DFT results

Task: estimate the ωB97M-V//ωB97X-D3(BJ) result for dissociative electron attachment to gas-phase MoO₂Cl(OH) yielding MoOCl(OH)⁻ + O (remark: not checked against measurements; unsure, as CCSD(T) disagrees).
Answer: thermochemical threshold Eth(0 K) 4.29 eV

Task: estimate the CCSD(T)//ωB97X-D3(BJ) result for the gas-phase dissociative electron attachment e⁻ + InO(OH) → InO⁻ + OH (remark: not checked against measurements).
Answer: thermochemical threshold Eth(0 K) 0.73 eV

Task: estimate the r2SCAN-D4//ωB97X-D3(BJ) result for the gas-phase dissociative electron attachment e⁻ + GaMe3(OMe2) → GaMe2(OMe2)⁻ (as loosely held pieces) + CH3 (remark: not checked against measurements).
Answer: thermochemical threshold Eth(0 K) 2.41 eV

Task: estimate the r2SCAN-D4//ωB97X-D3(BJ) result for the gas-phase ion-pair formation e⁻ + PMe2(NCO) → PMe(NCO)⁺ + CH3⁻ + e⁻ (remark: not checked against measurements).
Answer: thermochemical threshold Eth(0 K) 10.84 eV

Task: estimate the CCSD(T)//ωB97X-D3(BJ) result for the reaction TiH₂Cl(g) + e⁻ → TiHCl(g) + H⁻(g) (remark: not checked against measurements).
Answer: thermochemical threshold Eth(0 K) 1.90 eV

Q: What does CCSD(T)//ωB97X-D3(BJ) give for dissociative electron ionisation of isolated Ag(OH) (products: Ag, OH⁺, 2 e⁻) (remark: not checked against measurements)?
A: The thermochemical threshold Eth(0 K) is 15.31 eV.

Q: What does ωB97M-V//ωB97X-D3(BJ) give for the gas-phase dissociative ionization e⁻ + VOF2 → VF2 + O⁺ + 2 e⁻ (remark: not checked against measurements)?
A: The thermochemical threshold Eth(0 K) is 19.34 eV.

Q: What does PBE0-D3(BJ)//ωB97X-D3(BJ) give for the gas-phase dissociative ionization e⁻ + WCl5(OiPr) → WCl4(OiPr)⁺ + Cl + 2 e⁻ (remark: not checked against measurements)?
A: The thermochemical threshold Eth(0 K) is 10.13 eV.

Q: What does B2GP-PLYP-D3(BJ)//ωB97X-D3(BJ) give for the gas-phase ion-pair dissociation e⁻ + NBr₃ → NBr₂⁺ + Br⁻ + e⁻ (remark: not checked against measurements)?
A: The thermochemical threshold Eth(0 K) is 7.41 eV.

Task: estimate the ωB97M-V//ωB97X-D3(BJ) result for the gas-phase electron-impact dissociative ionization BaH₂ + e⁻ → H⁺ + BaH + 2e⁻ (remark: not checked against measurements).
Answer: thermochemical threshold Eth(0 K) 16.00 eV

Task: estimate the CCSD(T)//ωB97X-D3(BJ) result for dissociative electron attachment to gas-phase CClBrI yielding CClI⁻ + Br (remark: not checked against measurements).
Answer: thermochemical threshold Eth(0 K) 0.34 eV

Task: estimate the B2GP-PLYP-D3(BJ)//ωB97X-D3(BJ) result for the gas-phase dissociative ionization e⁻ + SiHMe(OEt)2 → SiHMe(OEt) + OEt⁺ (rearranged) + 2 e⁻ (remark: not checked against measurements).
Answer: thermochemical threshold Eth(0 K) 11.37 eV

Q: What does PBE0-D3(BJ)//ωB97X-D3(BJ) give for the gas-phase dissociative electron attachment e⁻ + GeMeBr2 → GeBr2⁻ + CH3 (remark: not checked against measurements)?
A: The thermochemical threshold Eth(0 K) is -0.29 eV.

Task: estimate the r2SCAN-D4//ωB97X-D3(BJ) result for the gas-phase dissociative ionization e⁻ + SiH2(NEt2) → SiH(NEt2)⁺ + H + 2 e⁻ (remark: not checked against measurements).
Answer: thermochemical threshold Eth(0 K) 9.88 eV

Task: estimate the B2GP-PLYP-D3(BJ)//ωB97X-D3(BJ) result for the gas-phase ion-pair formation e⁻ + In(SiMe3)Cl2 → In(SiMe3)Cl⁺ (rearranged) + Cl⁻ + e⁻ (remark: not checked against measurements).
Answer: thermochemical threshold Eth(0 K) 5.27 eV

Q: What does CCSD(T)//ωB97X-D3(BJ) give for the gas-phase dissociative electron attachment e⁻ + CF3OCF=CF2 → CF3O⁻ + C2F3 (parent molecule: perfluoro(methyl vinyl ether)) (remark: not checked against measurements)?
A: The thermochemical threshold Eth(0 K) is 0.32 eV.